Simulation summary

Within DFT-PBE, TiWO<sub>5</sub> (space group Pm, No. 6) (5 GPa) is found to have a hole mass (harmonic mean over directions) of 1.836 m_e.
Within PBE+D4, rock-salt LaSb is found to have an elastic constant C44 of 18.59 GPa.
Within rigid-ion Morse (force field), rutile-type ZrO<sub>2</sub> (-1% (001) biaxial strain) is found to have an energy relative to the unstrained cell of 3.610 meV/atom and a mean in-plane stress, positive in tension of -4.568 GPa.
CuGaBSe<sub>4</sub> (space group I-4, No. 82) was studied in MACE-MPA-0 (machine-learned potential), where its formation energy equals -0.27 eV per atom.
Within RPBE, AgIn (space group P-6m2, No. 187) (+1.5% [11-20] uniaxial strain) is found to have a calculated band gap of 0.00 eV.
Within DFT-PBEsol, Ca<sub>2</sub>PH (space group P3m1, No. 156) is found to have a density of 1.948 g/cm³, a mean distance to the nearest neighbour of 2.512 Å, a lattice constant a of 4.169 Å, a lattice constant c of 6.350 Å and a mean distance from the Ca site to its first shell of neighbours of 2.704 Å.
Si<sub>2</sub>CGe (space group Pmn2<sub>1</sub>, No. 31) (-0.75% (001) biaxial strain) was studied in PET-MAD-S 1.6 (machine-learned potential), where its energy relative to the unstrained cell equals 1.629 meV/atom and its mean in-plane stress, positive in tension equals -2.374 GPa.
Within r²SCAN+rVV10, ZrMoN<sub>2</sub> (space group P-3m1, No. 164) (+2% (11-20) biaxial strain) (remark: doubtful) is found to have a mean Fermi velocity of 3.370 10⁵ m/s.
Within HSE06@PBE, ordered W<sub>0.5</sub>Mo<sub>0.5</sub>S<sub>0.5</sub>Te<sub>1.5</sub> (space group Pmc2<sub>1</sub>, No. 26) (+2% (001) biaxial strain) (remark: doubtful: the step to a band edge, which was taken from another method's bands, may not hold here) is found to have a calculated smallest direct gap of 1.244 eV.
Within DFT-PBEsol, ordered Ga<sub>0.4</sub>Al<sub>0.6</sub>Sb<sub>0.2</sub>As<sub>0.8</sub> (space group I-4m2, No. 119) is found to have a hole mass (harmonic mean over directions) of 0.154 m_e.
ordered Ba<sub>0.5</sub>Sr<sub>0.5</sub>HfO<sub>3</sub> (space group Fm-3m, No. 225) was studied in DFT-PBEsol, where its density equals 7.976 g/cm³, its mean distance to the nearest neighbour equals 2.237 Å, its lattice constant a equals 8.265 Å and its mean distance from the Hf site to its 6 nearest neighbours equals 2.066 Å.
PbCd<sub>2</sub>F<sub>6</sub> (space group I4/mmm, No. 139) (+3% (001) biaxial strain) was studied in DFT-PBE (remark: doubtful), where its energy relative to the unstrained cell equals 11.11 meV/atom.